DFT-LDA gives the (100) surface of ZrGa2-type TiAl<sub>2</sub> (7.8 Å thick film) a DOS within ~0.2 eV of E<sub>F</sub> of 0.757 states/eV per atom. revPBE gives GaAl<sub>2</sub>P<sub>3</sub> (P3m1, no. 156) a theoretical bandgap of 1.65 eV.